Relaxed structures from a DFT study of Y on La's site next to a vacancy of O in La2O3 (P-3m1); on the O site with 6 La at 2.73 Å

They can include metastable forms, forms that only their symmetry keeps from distorting, and reference structures, such as a clean host or a free molecule. Many lattices were held, and may come from another functional. Learned potentials proposed many of the starting structures, and made any amorphous part.

A supercell with the defect (47 La, 71 O and 1 Y atoms, charge -2), relaxed in r2SCAN:
119
Lattice="0 13.6321 0 11.8057 -6.816 0 0 -6.816 -12.254" pbc="T T T"
O 9.892 -10.167 -12.25
O 7.902 -6.841 -12.199
O 9.764 -3.466 -12.19
O 0.01 0.025 -12.236
O 3.923 0.009 -12.22
O 7.781 -0.046 -12.183
O 2.017 3.39 -12.249
O 5.923 3.396 -12.241
O 1.997 -3.244 -12.119
La 0.058 -4.526 -10.801
La 11.788 -4.542 -10.755
La 9.777 -1.174 -10.784
La 7.889 2.243 -10.783
La 5.971 -7.988 -10.704
La 9.856 -7.964 -10.722
La 7.869 -4.58 -10.747
La 3.914 -4.467 -10.719
La 1.972 -1.12 -10.709
La 5.886 -1.108 -10.73
La 3.925 2.302 -10.742
La 1.92 5.687 -10.746
O 9.873 1.114 -10.182
O 7.915 -9.124 -10.062
O 1.998 -5.675 -10.056
O 5.864 -5.702 -10.098
O 9.841 -5.692 -10.056
O 7.837 -2.297 -10.091
O 11.767 -2.272 -10.123
O 1.964 1.173 -10.051
O 5.894 1.157 -10.077
O 3.936 4.592 -10.086
O 0.008 -2.268 -10.042
O 3.934 -2.224 -10.004
O 9.811 -1.142 -8.354
O 5.937 -7.971 -8.278
O 9.841 -7.957 -8.26
O 0.002 -4.559 -8.341
O 7.858 -4.562 -8.323
O 3.943 -4.518 -8.262
O 11.794 -4.526 -8.285
O 5.911 -1.117 -8.277
O 7.892 2.245 -8.336
O 3.941 2.305 -8.299
O 1.935 5.671 -8.29
O 1.959 -1.117 -8.227
La 9.85 1.128 -7.683
La 11.803 -9.119 -7.614
La 5.905 -5.689 -7.643
La 9.827 -5.68 -7.609
La 7.867 -2.289 -7.642
La 11.77 -2.272 -7.633
La 3.934 -2.243 -7.583
La 5.908 1.15 -7.64
La 1.969 1.17 -7.62
La 7.905 4.516 -7.602
La 3.924 4.57 -7.647
La 1.969 7.963 -7.645
O 1.933 -3.478 -6.172
O 9.775 -3.36 -6.186
O 3.989 0.046 -6.16
O 9.831 3.317 -6.188
O 1.998 3.421 -6.15
O 3.941 6.801 -6.158
O 7.855 -6.775 -6.138
O 11.777 -6.791 -6.104
O 5.929 -3.41 -6.137
O 7.887 0.001 -6.121
O 11.76 -0.028 -6.145
O 5.959 3.407 -6.131
La 3.922 -4.568 -4.643
La 7.826 -4.519 -4.604
La 1.886 -1.105 -4.599
La 5.895 -1.121 -4.62
La 9.829 -1.145 -4.616
La 0.02 2.191 -4.564
La 11.8 2.219 -4.621
La 3.956 2.278 -4.629
La 7.897 2.28 -4.619
La 1.961 5.644 -4.625
La 5.927 5.669 -4.618
La 9.923 -7.871 -4.527
O 9.748 -5.576 -3.965
O 3.938 -2.298 -4.042
O 11.797 -2.279 -3.975
O 5.916 1.148 -3.963
O 2.064 1.167 -4.016
O 11.794 4.417 -4.007
O 3.939 4.539 -3.967
O 7.897 4.553 -3.966
O 1.972 7.92 -3.975
O 5.891 7.932 -3.961
O 7.856 -2.253 -3.936
O 9.829 1.123 -3.934
O 2.114 -1.148 -2.185
O 5.899 -1.116 -2.173
O 9.829 -1.119 -2.166
O 7.862 2.256 -2.16
O 1.976 5.689 -2.187
O 5.871 5.666 -2.175
O 3.945 9.035 -2.199
O 7.881 -4.549 -2.111
O 3.822 2.199 -2.134
O 0.124 2.379 -2.103
O 9.745 5.639 -2.06
O 0.006 9.097 -2.143
Y 1.838 1.009 -1.733
La 9.976 -5.691 -1.557
La 3.965 -2.34 -1.563
La 0.04 11.468 -1.579
La 7.879 -2.27 -1.503
La 5.858 1.173 -1.545
La 9.843 1.156 -1.499
La 3.894 4.494 -1.511
La 7.823 4.523 -1.503
La 0.002 4.587 -1.502
La 5.923 7.925 -1.509
La 1.966 7.957 -1.51
O 0.161 0.051 -0.096
O 5.828 3.408 -0.02
